DFT results

PBEsol run on 4H-SiC, Ta_{C}, 4H polytype, quasi-cubic (k) C site, charge +3, Ta relaxed off the site, like an interstitial beside a vacancy (remark: from a small supercell, whose images affect the defect strongly) finished: interatomic distance between Ta and the closest of the carbon atoms neighboring it or its unrelaxed position = 2.10 Å, k_stretch(Ta–C) for the C closest to Ta among those adjacent to it or to its initial site = 13.1 eV/Å², Ta–C distance for the 2nd to 3rd nearest C atoms among the neighbors of Ta and of its initial site = 2.12 Å, Ta–C stretching force constant for the 2nd to 3rd nearest C atoms among the neighbors of Ta and of its initial site = 11.7 eV/Å², d(Ta–Si) for the 2 closest Si neighboring Ta or its starting site = 2.34 Å, Ta–Si bond-stretching force constant k (2 closest Si among the neighbours of Ta and of its original site) = 17.5 eV/Å²